First-principles data

rhombohedral ordered Zr0.5Ti0.5N (R-3m), neutral Zr monovacancy (V_Zr), 28-atom cell, from the pure elements | DFT-PBE | E_form: 2.34 eV
HfSnSi2O8 (I-4m2) | DFT-PBEsol | V/N: 10.7 Å3/atom
monoclinic ordered H2Mg0.5Cd0.5O2 (C2/m) | HSE06@PBE | theoretical smallest direct gap: 4.746 eV
AlInGaPSb2 (C2221), (110) surface, 5.7 Å film | PBE0@PBE | theoretical smallest direct gap: 2.026 eV
monoclinic AsPN2F4 (Cm), N-site O (O_N) (site 1 of 2), 1 in 6 | PBE+D3(BJ) | cell length a: 5.616 Å | lattice parameter b: 8.688 Å | c: 4.979 Å | mean dopant-site bond length (CN = 2): 1.840 Å | relative variation of the volume per atom: 2.373 %
monoclinic ZrHf2S6 (C2/m) | HSE06@PBE | theoretical smallest direct gap: 1.855 eV
orthorhombic ordered RuCl1.5Br1.5 (Amm2), neutral Cl monovacancy (V_Cl) (site 1 of 2), 32-atom cell | DFT (LDA) (remark: doubtful: the average over energy may be far from the value at the Fermi level itself, and can even change the other way) | mean density of states in a window of roughly ±0.4 eV centred on E_F: 0.710 states/eV per atom
HfSn3S8 (P-3m1) | r2SCAN+D3(BJ) | V/N: 23.0 Å3/atom